Calculated properties

Sc$_{5}$SnTe$_{5}$ (C2/m), (100) surface, 18.4 Å thick / SOGGA / near-Fermi-level density of states (DOS, window half-width ≈ 0.2 eV): 0.392 states/eV per atom
YCuO$_{2}$ (C2/m) / r²SCAN / mean atomic volume: 15.3 Å³/atom
RuRh$_{4}$Al$_{5}$ (P4/mmm), (101) surface, 5.8 Å thick / r2SCAN+SOC / near-Fermi-level density of states (DOS, window half-width ≈ 0.2 eV): 0.570 states/eV per atom
Zr$_{4}$Pt$_{2}$Pd$_{2}$Al$_{3}$Ga (Imm2) / PET-OMAD-S (machine-learned potential) / E$_{f}$: -0.86 eV per atom
BaSb2B2O7 (R32), Ge substituting for Sb, 1 in 8 / r2SCAN+D3(BJ) / cell spin magnetic moment: 1 μB / largest on-site spin moment: 0.116 μB
Fe$_{5}$Al$_{6}$ (Immm) / MEAM (force field) / mean atomic volume: 13.4 Å³/atom
Ag$_{4}$Cu (P4/nmm), (100) surface, 11.4 Å thick / PET-OMat-S (machine-learned potential) / surface energy per unit area: 0.93 J m⁻²
Cs2CaCd2S4 (C2/m), (010) surface, 6.3 Å film / HSE (remark: doubtful: the cell's symmetry or starting geometry may have kept it from a lower structure) / avg. NN distance r$_{NN}$: 2.684 Å / height difference between the highest and lowest nuclei in the film: 4.731 Å / min. internuclear distance: 2.322 Å
LiCd$_{2}$AlSe$_{4}$ (I$\bar{4}$), neutral $\mathrm{Li_{Cd}}$ (site 2 of 2), 40 atoms per supercell, pure elements as reference / HSE (remark: doubtful: it includes the strain energy of another functional's geometry) / defect formation enthalpy ΔH$_{f}$: 0.83 eV
Mg4Pt2InAl (P-6m2) / SG4 / calculated E$_{g}$: 0.00 eV
LiAcSbH (P3m1), neutral Ac interstitial, 32-atom cell / HSE / calculated widest gap in the density of states around E$_{F}$: 0.759 eV / calculated gap between the highest occupied and lowest unoccupied levels: 0.000 eV
Rb$_{2}$CaZn$_{2}$Se$_{4}$ (C2/m) / LDA (remark: doubtful) / hole conductivity effective mass (directional harmonic mean): 0.761 m_0
NbMo$_{3}$Se$_{6}$Te$_{2}$ (P1), $\mathrm{P_{Se}}$ (site 1 of 6), sublattice concentration 1/12 / rVV10 (remark: doubtful: it relaxed to a cell whose proportions differ from the given one's by over 8%) / ΔE$_{sub}$: 0.98 eV
CaAg$_{2}$GeS$_{4}$ (I222) / GGA-PBEsol / mean atomic volume: 20.9 Å³/atom
K2NaNbSe4 (I-42m) / MS2 / calculated E$_{g}$: 1.83 eV
N$_{5}$S$_{5}$Cl (C2/c), $\mathrm{Se_{Cl}}$, sublattice concentration 1/4 / rVV10 / cell spin magnetic moment: 1 μB / largest on-site spin moment: 0.549 μB
Nb$_{3}$ON$_{2}$ (P4/mmm) / r²SCAN / near-Fermi-level density of states (DOS, window half-width ≈ 0.4 eV): 0.438 states/eV per atom
BPSe4 (I-4), (100) surface, 11.2 Å film / optB86b-vdW / E$_{vac}$ − E$_{CBM}$: 4.17 eV
Sn$_{3}$PtS$_{5}$Te$_{3}$ (Cm), $\mathrm{Al_{Sn}}$ (site 1 of 3), sublattice concentration 1/6 / PET-OMAD-S (machine-learned potential) (remark: doubtful: it includes the strain energy of another functional's geometry) / ΔE$_{sub}$: -0.99 eV
AuCu2In4 (C2/m), (100) surface, 3.6 Å film / r²SCAN / near-Fermi-level density of states (DOS, window half-width ≈ 0.2 eV): 0.519 states/eV per atom
In$_{3}$Ga$_{3}$P$_{4}$As$_{2}$ (Pmm2), neutral $\mathrm{P_{As}}$ (next to 4 In), 24-site supercell / HSEsol / calculated widest gap in the density of states around E$_{F}$: 1.246 eV / calculated gap between the highest occupied and lowest unoccupied levels: 1.246 eV
Nb2Fe3Si (P63/mmc) / r²SCAN / near-Fermi-level density of states (DOS, window half-width ≈ 0.4 eV): 0.884 states/eV per atom / largest on-site spin moment: 2.489 μB
Ba$_{2}$As (I4/mmm), $\mathrm{Pb_{As}}$, sublattice concentration 1/10 / r²SCAN / lattice parameter a: 5.080 Å / c-axis length: 18.09 Å / average nearest-neighbor distance at the 9-coordinate dopant site: 3.629 Å / change in average atomic volume: 2.421 %
Hf$_{2}$Ta$_{3}$Ge$_{4}$ (P2$_{1}$/c), $\mathrm{Zn_{Ge}}$ (next to 1 Ge, 4 Hf and 4 Ta), sublattice concentration 1/16 / r²SCAN / ΔE$_{sub}$: 0.23 eV
Nb$_{2}$Ni (I4/mcm) / GGA-PBEsol / near-Fermi-level density of states (DOS, window half-width ≈ 0.4 eV): 1.057 states/eV per atom
LaCu$_{7}$O$_{12}$ (Im$\bar{3}$), neutral $\mathrm{La_{Cu}}$ (6-fold site), 40 atoms per supercell, pure elements as reference / MACE-MPA-0 (machine-learned potential) / defect formation enthalpy ΔH$_{f}$: -4.84 eV
Tl$_{2}$TiCl$_{2}$Br$_{4}$ (C2/m), (110) surface, 11.5 Å thick / HSE / E$_{vac}$ − E$_{CBM}$: 4.56 eV
ZrO2, (001) film, about 8 Å thick / LDA / E$_{vac}$ − E$_{CBM}$: 3.70 eV
Ge$_{2}$STe (P2$_{1}$/m), (110) surface, 16.4 Å thick / LDA / E$_{vac}$ − E$_{CBM}$: 4.53 eV
In$_{7}$As$_{2}$Sb$_{5}$ (P1), $\mathrm{Ga_{In}}$ (site 1 of 7), sublattice concentration 1/14 / SCAN+rVV10 (remark: doubtful: it includes the strain energy of another functional's geometry) / ΔE$_{sub}$: 0.04 eV
LuAg$_{4}$ (I4/m), (110) surface, 9.4 Å thick / GGA-PBEsol / workfunction: 4.33 eV
SrPd$_{4}$Si$_{2}$ (P4$_{2}$/mnm), neutral $\mathrm{V_{Pd}}$, 28 atoms per supercell, pure elements as reference / GGA-PBEsol / defect formation enthalpy ΔH$_{f}$: 2.10 eV